formula & space group & case & method & result \\
\hline
hexagonal SnTe2 & P6_3mc, No. 186 & I(Te) (site 1 of 2), 1 out of 16 & LDA & electronic density of states near the Fermi level (within about 0.4 eV) 0.513 states/eV per atom \\
AlB2-type ScZn2 & - & neutral V(Zn), 36 atoms/cell & PBEsol & electronic density of states near the Fermi level (within about 0.4 eV) 0.730 states/eV per atom \\
trigonal Hf2NbVN4 & P3m1, No. 156 & C(N) (next to 3 Nb and 3 V), 1 out of 16 & r2SCAN & electronic density of states near the Fermi level (within about 0.4 eV) 0.343 states/eV per atom \\
monoclinic In3AlN3As & Pm, No. 6 & neutral V(In) (site 3 of 3), 32 atoms/cell & LDA & electronic density of states near the Fermi level (within about 0.4 eV) 0.201 states/eV per atom \\
tetragonal Nb4FeP & P4/mcc, No. 124 & - & LAK & electronic density of states near the Fermi level (within about 0.4 eV) 0.830 states/eV per atom \\
TiNiSi4 & C2/m & neutral Ni-on-Si antisite (next to 3 Si and 4 Ti), 36-atom cell & PBEsol & electronic density of states near the Fermi level (within about 0.4 eV) 0.394 states/eV per atom \\
CaTiSb2 & R-3m & Ga substituting for Ti, 1 in 7 & BEEF-vdW & electronic density of states near the Fermi level (within about 0.4 eV) 0.475 states/eV per atom \\
monoclinic Ru2Ni6SiGe3 & Pm, No. 6 & - & PBEsol & electronic density of states near the Fermi level (within about 0.4 eV) 0.634 states/eV per atom; mixing energy relative to RuNi3Ge2 and RuNi3Si2 in the Pmc21 structure -3.647 meV atom⁻¹ \\
La2Pd3AgP4 & P-4m2 & - & PBEsol & electronic density of states near the Fermi level (within about 0.4 eV) 0.325 states/eV per atom \\
hexagonal YbHg2 & P6/mmm, No. 191 & - & HSE12 & electronic density of states near the Fermi level (within about 0.4 eV) 0.341 states/eV per atom \\
Ti5AuIn4 & P4/mmm & neutral In vacancy (site 1 of 2), 40-atom cell & PBEsol & electronic density of states near the Fermi level (within about 0.4 eV) 1.004 states/eV per atom \\
La9In3C2 & P-3m1 & neutral In vacancy (site 2 of 2), 28-atom cell & HSE06 & electronic density of states near the Fermi level (within about 0.4 eV) 0.684 states/eV per atom \\
tetragonal BaCu2GaS4 & I-42m, No. 121 & - & optPBE-vdW & electronic density of states near the Fermi level (within about 0.4 eV) 0.427 states/eV per atom \\
tetragonal CrRhPt14 & P4/mmm, No. 123 & - & vdW-DF2 & electronic density of states near the Fermi level (within about 0.4 eV) 1.358 states/eV per atom; spin polarization near the Fermi level 13.22 %; max. atomic spin moment ms 2.285 μ_B \\
rhombohedral SrTa3O6 & R3m, No. 160 & K(Sr), 1 out of 5 & r2SCAN & electronic density of states near the Fermi level (within about 0.4 eV) 0.382 states/eV per atom \\
V3C2 & Cmcm & Fe substituting for V (4-fold site), 1 in 18 & HSE06 & electronic density of states near the Fermi level (within about 0.4 eV) 0.395 states/eV per atom \\